First-principles data

We ran PBEsol on the (100) surface of PbCd4Te5 (space group Imm2) (4.6 Å film) and found that its surface energy γ is 0.21 J m-2.